Computed values

Q: What does r2SCAN+rVV10 give for AlCrTe2 (I-42d)?
A: The electron band mass is 0.35 m_0.